We ran DFT (r2SCAN) on a (10-11)-oriented AgAl surface in #166 (d_slab = 10.2 Å) (remark: doubtful) and found that its density of states N(E) averaged over approximately E_F ± 0.2 eV is 0.267 states/eV per atom.

We ran DFT (PBE) on a (001)-oriented CrB-type SiSr surface (d_slab = 8.1 Å) and found that its density of states N(E) averaged over approximately E_F ± 0.2 eV is 0.655 states/eV per atom.

When N2TiZr in #123 is calculated with optB88-vdW, the density of states N(E) averaged over approximately E_F ± 0.2 eV is 0.426 states/eV per atom and the average Fermi velocity is 7.124 10⁵ m/s.

We ran DFT (PBEsol) on the (110) surface of PbBi in P4/mmm (4.9 Å film) and found that its density of states N(E) averaged over approximately E_F ± 0.2 eV is 0.463 states/eV per atom.

We ran LDA (VWN) on 2H-S2Ta in #194 and found that its density of states N(E) averaged over approximately E_F ± 0.2 eV is 0.763 states/eV per atom.

When a (100)-oriented CoNiSi6V surface in #107 (d_slab = 5.4 Å) is calculated with DFT (r2SCAN) (remark: doubtful: the cell's symmetry or starting geometry may have kept it from a lower structure), the density of states N(E) averaged over approximately E_F ± 0.2 eV is 0.557 states/eV per atom.

We ran DFT (r2SCAN) on a (10-10)-oriented anti-NiAs-type NNb surface (d_slab = 10.1 Å) and found that its density of states N(E) averaged over approximately E_F ± 0.2 eV is 0.385 states/eV per atom.

We ran DFT (PBEsol) on a (101)-oriented ThCr2Si2-type As2BaRh2 surface (d_slab = 3.8 Å) and found that its density of states N(E) averaged over approximately E_F ± 0.2 eV is 1.172 states/eV per atom.